r²SCAN predicts that V2Co4Ni3 (C2/m) has a maximum ρλ over the transport axes of 15.2 ×10⁻¹⁶ Ω m² and a current spin polarisation P of -6 %.

r2SCAN shifted to the HSE06 gap gives Sr2H2Po (I4/mmm, #139) a calculated absorption threshold measured from the band-gap energy of 0.76 eV, a photon energy at which the direct absorption coefficient reaches 10 μm⁻¹ of 3.31 eV, an α_dir(589 nm) of 0.00 per μm and an ideal PCE at 0.5 μm absorber thickness (direct transitions only) of 7.6 %.

r²SCAN predicts that LaMg8Ir4 (I4/mmm, #139) has a Re(ε) at 633 nm of -0.86 and an imaginary dielectric function ε_2(633 nm) of 12.

r²SCAN gives CoAlCr4S8 (F-43m, #216) a second-order elastic constant C11 of 142 GPa, a second-order elastic constant C12 of 73.7 GPa and a second-order elastic constant C44 of 51.1 GPa.

r2SCAN with spin–orbit coupling gives CsAsCl4 (P21) an E_g (r2SCAN+SOC) of 3.04 eV.

r²SCAN predicts that Li2O (P42/mnm) has an electron effective mass m* of 0.60 m0.

r²SCAN predicts that BaHo2CuO5 (Pnma, #62) has a hole mass along the a-axis of 9.8 m0, a hole effective mass along the b axis of 17 m0 and a hole eff. mass (c direction) of 33 m0.

r²SCAN predicts that CaAg7F12 (Immm, #71) has a magnetic moment of 0.05 μ_B/atom.

r²SCAN predicts that PdPt2Sn4 (C2/m, #12) has a Re(ε) at 633 nm of -5.5 and an imaginary dielectric function ε_2(633 nm) of 21.

r2SCAN+rVV10 predicts that C8H12HgN2S2 (C2/c, #15) has a Bader volume averaged over N sites of 13.5 Å³, a Bader volume averaged over H sites of 5.6 Å³, a Bader volume averaged over Hg sites of 23.5 Å³, a Bader volume averaged over C sites of 10.1 Å³ and a Bader volume averaged over S sites of 27.7 Å³.

r²SCAN predicts that LaMn3Ge2 (P63/mmc, #194) has a Bader volume averaged over La sites of 23.6 Å³, a Bader volume averaged over Mn sites of 14.6 Å³ and a Bader volume averaged over Ge sites of 24.1 Å³.

r²SCAN predicts that CaPd2Sb (Pnma, #62) has a DOS(E_F) of 0.30 per eV per atom.

r²SCAN gives NaBa3Gd3Si6O20 (Ama2, #40) a nearest-neighbour Si–O distance of 1.58 Å, a nearest-neighbour Gd–O distance of 2.27 Å, a nearest-neighbour Na–O distance of 2.37 Å and a nearest-neighbour Ba–O distance of 2.62 Å.

r²SCAN gives NiIr4 (R-3m, #166) a mean Bader effective charge Q_B of Ni of 0.29 e and a mean Bader effective charge Q_B of Ir of -0.07 e.

r²SCAN predicts that CoAu3Zn4 (P4/mmm, #123) has a Co 3d orbital occupancy per atom of 8.0, an E_F-referenced center of mass of the occupied Co 3d partial DOS of -2.18 eV, an Au 5d orbital occupancy per atom of 9.8, an E_F-referenced center of mass of the occupied Au 5d partial DOS of -5.14 eV, a Zn 3d orbital occupancy per atom of 10 and an E_F-referenced center of mass of the occupied Zn 3d partial DOS of -7.75 eV.

HSE gives CaSn3Cl8 (R-3m, #166) a calculated minimum direct band gap of 3.80 eV, a calculated E_gap with SO coupling of 3.33 eV and a calculated smallest same-k valence-to-conduction gap with SOC of 3.75 eV.

r2SCAN+rVV10 gives K5CuTeS2 (P4/mmm, #123) an E(VB) − E(VB−1) of 0.00 eV.

r²SCAN gives LiInTeS4 (Imma, #74) a distance to the convex hull of 50 meV atom⁻¹, a cohesion energy of 3.18 eV atom⁻¹, a ρ_calc of 3.90 g cm⁻³ and a ΔE_f with SOC of -0.592 eV atom⁻¹.

r²SCAN predicts that Y3PdAu2In3 (P-62m) has a DOS(E_F) of 0.43 per eV per atom.

r²SCAN predicts that Rb2TlAlO4 (I-4) has a cell volume per atom of 17.7 Å3/atom.

r2SCAN+rVV10 gives NaBa3US6 (R-3c, #167) a cell volume per atom of 27.9 Å3/atom.

r2SCAN+rVV10 predicts that Ca4La2Sb3O2 (I4/mmm, #139) has a shear modulus μ of 37.3 GPa, an E of 92.6 GPa, a Poisson's ratio (μ) of 0.24, a ρ_calc of 4.88 g cm⁻³, a bulk modulus (K) of 59.6 GPa and a universal anisotropy index A^U of 0.61.

r2SCAN+rVV10 gives the 237Np Mössbauer effect in MgNpBr6 (C2/m, #12) a neptunium isomer shift referenced to NpAl2 of -1 mm/s.

r²SCAN gives Sr4InGa2 (R-3m, #166) an ε″ (interband, 3 eV) of 4.9 and an ε″ (interband, 5 eV) of 4.3.